crystal	case	theory	remark	nuclear quadrupole coupling constant C_Q of ⁶⁷Zn [MHz]	η_Q
low-density amorphous InGaZnO4 (5.24 g/cm³)	Zn atom (bonded to 3 O and 1 H; to 4 O without the defect; 1.98 Å from the defect) at an O vacancy holding one H (charge +1; as H on metal; the missing O was bonded to 2 Ga and 1 Zn; nearest metals Ga at 1.8 Å, Zn at 2.0 Å, Ga at 2.7 Å, Zn at 3.1 Å and Zn at 3.6 Å)	r2SCAN meta-GGA	such values missed their lab check; a learned potential made the glass	36.3	0.54